- scheelite-type AgTcO4 [I41/a]: r2SCAN ion-clamped dielectric constant 5.11, ε_ion 3.88, real part of the refractive index 2.26, birefringence 0.047, reflectance in the transparent region below the gap 0.149, electronic polarizability 11.2 Å³ per formula unit